DFT results

Compound, Case, Method, Remark, Result
clean Cu(111) surface, "reaction Hf(OiPr)4 → C12H27HfO4* + H* (by C-H scission; Hf(OiPr)4 = tetraisopropoxohafnium) at a full inhibitor layer of acetylacetone (enol) (bound by Hacac → C5H7O2* + ½ H2; 2.7 per nm²), 1.48 nm² cell, gas at 10 Pa", transition-state theory on r2SCAN+rVV10, "not checked against measurements; a product has no bond to the surface, and might desorb; an unconfirmed saddle; the inhibitors move aside, over an unknown barrier; with estimated vibrations", "lg(r_net / s⁻¹) per site, competing pathways excluded, T = 150 °C -4.0; lg(r_net / s⁻¹) per site, competing pathways excluded, T = 250 °C -4.0; lg(r_net / s⁻¹) per site, competing pathways excluded, T = 350 °C -4.0"
C11b MoSi2(110)/C/C11b MoSi2(110) junction with 11.3 C atoms/nm², "listed from the bottom up, close-packed rows parallel", LAK + Landauer transport, "the same calculation in r2SCAN missed its lab check on sharp joins of pure metals; an idealized interface; sensitive to the cell, as the crystal has few channels; a lower structure may exist", resistance–area product (RA) 9.77 fΩ m²; R̄ 50.5 %; areal Landauer conductance 0.05162 ×10¹⁵ S/m²